CdCsMgRbSb2 (Pmm2) (superlattice, 1/1 stacking) was studied in r²SCAN, where its density ρ equals 4.635 g/cc, its mean nearest-neighbour distance equals 3.224 angstrom, its lattice parameter a equals 4.910 angstrom, its b lattice parameter equals 4.913 angstrom, its unit-cell parameter c equals 8.890 angstrom and its average distance between Mg and its 4 nearest neighbours equals 2.961 angstrom.

AgN2P (I-42d) was studied in HSE, where its density ρ equals 6.328 g/cc, its mean nearest-neighbour distance equals 1.826 angstrom, its lattice parameter a equals 4.853 angstrom, its unit-cell parameter c equals 7.436 angstrom and its average distance between Ag and its 4 nearest neighbours equals 2.395 angstrom.

Pd2Pt2SiGe (P3m1) (2 + 2 superlattice) was studied in r²SCAN, where its density ρ equals 12.51 g/cc, its mean nearest-neighbour distance equals 2.474 angstrom, its lattice parameter a equals 4.036 angstrom, its unit-cell parameter c equals 13.25 angstrom, its average distance between Ge and its 7 nearest neighbours equals 2.510 angstrom and its average distance between Si and its 7 nearest neighbours equals 2.466 angstrom.

ReAlSi (P4/nmm) was studied in r²SCAN, where its density ρ equals 9.884 g/cc, its mean nearest-neighbour distance equals 2.564 angstrom, its lattice parameter a equals 3.175 angstrom, its unit-cell parameter c equals 8.042 angstrom and its average distance between Al and its 14 nearest neighbours equals 2.823 angstrom.

Within r²SCAN, cobalt iridium silicide (CoIr2Si2) (P-3m1) is found to have a density ρ of 12.60 g/cc, a mean nearest-neighbour distance of 2.371 angstrom, a lattice parameter a of 3.902 angstrom, a unit-cell parameter c of 4.993 angstrom and an average distance between Co and its 6 nearest neighbours of 2.427 angstrom.

hcp Y was studied in r²SCAN, where its density ρ equals 4.405 g/cc, its mean nearest-neighbour distance equals 3.556 angstrom, its lattice parameter a equals 3.685 angstrom, its unit-cell parameter c equals 5.700 angstrom and its average distance between Y and its 12 nearest neighbours equals 3.621 angstrom. In experiments on it, the density is 4.5 g/cm³ (hexagonal) and a = 3.65, c = 5.73 Å (293 K).

intermetallic Sc2Ni8ZnAu (P-4m2) (superlattice, 2/2 stacking) was studied in r²SCAN, where its density ρ equals 8.972 g/cc, its mean nearest-neighbour distance equals 2.494 angstrom, its lattice parameter a equals 4.754 angstrom, its unit-cell parameter c equals 13.46 angstrom, its average distance between Zn and its 16 nearest neighbours equals 2.808 angstrom and its average distance between Au and its 16 nearest neighbours equals 2.829 angstrom.

FScSe (P4/nmm) was studied in HSE, where its density ρ equals 5.236 g/cc, its mean nearest-neighbour distance equals 2.476 angstrom, its lattice parameter a equals 3.636 angstrom, its unit-cell parameter c equals 6.859 angstrom and its average distance between Se and its 13 nearest neighbours equals 3.005 angstrom.